Compound, Case, Functional, Remark, Result
amorphous indium zinc oxide with an atomic In:Zn ratio of 1:3, "In atom (bonded to 5 O; to 6 O without the defect; 2.66 Å from the defect) at an O vacancy (charge +2; the missing O was bonded to 2 In and 2 Zn; nearest metals Zn at 1.8 Å, Zn at 2.4 Å, In at 2.6 Å, Zn at 2.6 Å and In at 2.7 Å)", HSE06 on r²SCAN geometries, "such values missed their lab check, which had only other elements; a learned potential made the glass", indium-115 quadrupolar coupling C_Q 353 MHz
amorphous InGaZnO4, "In atom (bonded to 6 O; 2.98 Å from the defect) at an O vacancy holding two H (charge +2; as one H on metal and a hydroxyl; the missing O was bonded to 1 In, 1 Ga and 1 Zn; nearest metals Zn at 1.9 Å, Ga at 2.0 Å, In at 2.5 Å, Ga at 2.7 Å and Ga at 3.1 Å)", r²SCAN, "such values missed their lab check, which had only other elements; a learned potential made the glass; the sign means little, as η is near 1", indium-115 quadrupolar coupling C_Q -167 MHz; EFG asymmetry parameter η 0.91
amorphous In-Ga-Zn oxide (In:Ga:Zn = 4:2:3), "In atom (bonded to 5 O; to 6 O without the defect; 2.52 Å from the defect) at an O vacancy (charge +2; the missing O was bonded to 1 In, 1 Ga and 1 Zn; nearest metals Zn at 2.0 Å, Ga at 2.5 Å, In at 2.5 Å, Zn at 3.2 Å and Ga at 3.6 Å)", LAK on r²SCAN geometries, "such values missed their lab check, which had only other elements; a learned potential made the glass", indium-115 quadrupolar coupling C_Q 197 MHz
"In-Ga-Zn oxide (amorphous, 4:1:1 metal atomic ratio)", "In atom (bonded to 5 O; 3.80 Å from the defect) at interstitial H (charge -1; as H on metal; nearest metals Zn at 1.8 Å, In at 1.8 Å, In at 2.8 Å, Ga at 2.9 Å and In at 3.0 Å)", HSE06 on r²SCAN geometries, "such values missed their lab check, which had only other elements; a learned potential made the glass; usually not the lowest form at this charge", indium-115 quadrupolar coupling C_Q 332 MHz
amorphous In-Ga-Zn oxide (In:Ga:Zn = 5:1:3), "In atom (neighbours O at 2.04, 2.06, 2.13, 2.15 and 2.27 Å; nearest metal In at 3.17 Å; 2.32 Å from the defect) at interstitial H (charge +1; as a hydroxyl; nearest metals In at 2.3 Å, In at 2.5 Å, In at 2.6 Å, Ga at 2.6 Å and In at 3.2 Å)", HSE06 on r²SCAN geometries, "such values missed their lab check, which had only other elements; a learned potential made the glass; the sign means little, as η is near 1", indium-115 quadrupolar coupling C_Q 256 MHz; EFG asymmetry parameter η 0.94
"In-Ga-Zn oxide (amorphous, 2:1:2 metal atomic ratio)", "In atom (bonded to 6 O at 2.11 to 2.30 Å), pristine structure from quench run 3", LAK on r²SCAN geometries, "such values missed their lab check, which had only other elements; a learned potential made the glass", indium-115 quadrupolar coupling C_Q 191 MHz
amorphous indium gallium oxide with an atomic In:Ga ratio of 1:1, "In atom (bonded to 7 O; 2.61 Å from the defect) at an O vacancy holding two H (charge +2; as one H on metal and a hydroxyl; the missing O was bonded to 1 In and 2 Ga; nearest metals Ga at 1.6 Å, In at 2.1 Å, Ga at 2.7 Å, Ga at 3.0 Å and In at 3.2 Å)", r²SCAN, "such values missed their lab check, which had only other elements; a learned potential made the glass", indium-115 quadrupolar coupling C_Q -207 MHz; EFG asymmetry parameter η 0.47
"In-Ga-Zn oxide (amorphous, 10:1:1 metal atomic ratio)", "In atom (bonded to 5 O at 2.09 to 2.23 Å), pristine structure from quench run 4", r²SCAN with semicore states, "such values missed their lab check, which had only other elements; a learned potential made the glass; the sign means little, as η is near 1", indium-115 quadrupolar coupling C_Q 155 MHz
amorphous In-Ga-Zn oxide (In:Ga:Zn = 2:1:1), "In atom (bonded to 5 O at 2.05 to 2.20 Å), defect-free, quenched sample 1", LAK on r²SCAN geometries, "such values missed their lab check, which had only other elements; a learned potential made the glass", indium-115 quadrupolar coupling C_Q 226 MHz
amorphous In-Ga-Zn oxide (In:Ga:Zn = 1:3:2), "In atom (with a share of the trapped electrons; neighbours O at 2.23, 2.36 and 2.37 Å; nearest metal Ga at 3.01 Å; 3.85 Å from the defect) at interstitial H (charge -1; as a hydroxyl; nearest metals Ga at 2.4 Å, Ga at 2.5 Å, Ga at 2.5 Å, Ga at 2.7 Å and In at 3.3 Å)", LAK on r²SCAN geometries, "such values missed their lab check, which had only other elements; a learned potential made the glass; it may ionize in a larger cell; metals trap two of the electrons, and in HSE06 such forms are almost never as stable as charge +1", indium-115 quadrupolar coupling C_Q 244 MHz; EFG asymmetry parameter η 0.79
amorphous In-Ga oxide (In:Ga = 3:1), "In atom (bonded to 6 O at 2.13 to 2.22 Å), defect-free, quenched sample 4", r²SCAN, "such values missed their lab check, which had only other elements; a learned potential made the glass", indium-115 quadrupolar coupling C_Q 72 MHz; EFG asymmetry parameter η 0.67
"In-Ga-Zn oxide (amorphous, 1:2:1 metal atomic ratio)", "In atom (bonded to 6 O at 2.10 to 2.46 Å), pristine structure from quench run 4", HSE06 on r²SCAN geometries, "such values missed their lab check, which had only other elements; a learned potential made the glass", indium-115 quadrupolar coupling C_Q -231 MHz